| Crystal | System | Theory | Remark | Result |
|---|---|---|---|---|
| non-crystalline Ga-Zn oxide of metal composition Ga:Zn = 1:2 | Ga atom (bonded to 4 O; 3.57 Å from the defect) at an O vacancy holding two H (charge +2; as one H on metal and a hydroxyl; the missing O was bonded to 1 Ga and 3 Zn; nearest metals Ga at 1.9 Å, Zn at 1.9 Å, Zn at 2.1 Å, Zn at 2.8 Å and Zn at 3.3 Å) | HSE06 on r2SCAN geometries | such values missed their lab check; a learned potential made the glass | ⁷¹Ga quadrupolar coupling constant C_Q 20.0 MHz |
| amorphous In-Ga-Zn oxide (In:Ga:Zn = 2:1:1) | O atom (bonded to 1 Ga and 3 Zn at 1.88 to 2.20 Å), defect-free, quenched sample 4 | r2SCAN with semicore states | such values missed their lab check; a learned potential made the glass | ¹⁷O C_Q 3.44 MHz |
| amorphous HfO₂ with 6.7 OH groups/nm² | surface O atom (bonded to Hf, and to Zr of the adsorbate; accepting an H bond from O; 1.3 Å below the adsorbate-free surface's top heavy atom) beside intact adsorbed ZrCl4, surface coverage 0.84 nm⁻² | r2SCAN ΔSCF on r2SCAN+rVV10 geometries | its lab check passed, but had no case like this; one small patch, and a learned potential made the glass; a bond of the surface opens | binding energy Eb of the oxygen 1s level with respect to the vacuum level of the surface without adsorbates (calibrated to one measured line) 534.71 eV; EB(O 1s) − EB(substrate O 1s) 0.36 eV; ΔBE_initial(O 1s) vs. substrate peak 0.38 eV; ΔBE_final(O 1s) vs. substrate peak -0.02 eV |
| amorphous SiO2 with 4.1 OH per nm² | reaction Mo(CO)6 → Mo(CO)5* + CO at a full inhibitor layer of (dimethylamino)trimethylsilane (bound by SiMe3(NMe2) + H* → SiC3H9* + C2H7N; 2.8 per nm²), 1.45 nm² cell, gas at 10 Pa | transition-state theory on rev-vdW-DF2//r2SCAN+rVV10 | not checked against measurements; one patch of a glass that a learned potential made; the slab has a lower form; with estimated vibrations | Arrhenius activation energy of the reaction from the adsorbed state at 250 °C 2.25 eV; log10 of the rate constant from the adsorbed state in s⁻¹ at 250 °C -9.6; common logarithm of the rate coefficient for the reverse process (per second) at 250 °C 7.0; log10 of the reactive sticking probability at 250 °C -22.7 |